Q: What does r2SCAN give for interstitial Zn at the Ga core of the perfect 60° dislocation in GaAs (F-43m) (Burgers vector 1/2⟨110⟩, line along ⟨110⟩, glide plane (111), core structure: glide set, with a 5/7 ring and a single period, one defect per 16.0 Å of line) (remark: not checked against measurements)?
A: The charge transition level ε(0/-2) at the dislocation core, relative to the bulk VBM is 0.55 eV and the Fermi level above the bulk VBM at which the defect in the bulk changes between charge states +2 and 0 is 0.55 eV.

Q: What does r2SCAN give for interstitial N at the Si core of the basal 90° Shockley partial in SiC (P63mc) (4H polytype, Burgers vector 1/3⟨1-100⟩, line along ⟨11-20⟩, glide plane (0001), core structure: glide set, with the double-period reconstruction, one defect per 12.3 Å of line) (remark: not checked against measurements)?
A: The charge transition level ε(+1/-1) at the dislocation core, relative to the bulk VBM is 1.59 eV, the Fermi level above the bulk VBM at which the defect in the bulk changes between charge states +3 and +1 is 0.36 eV, the Fermi level above the bulk VBM at which the defect in the bulk changes between charge states +1 and 0 is 0.58 eV and the Fermi level above the bulk VBM at which the defect in the bulk changes between charge states 0 and -1 is 1.67 eV.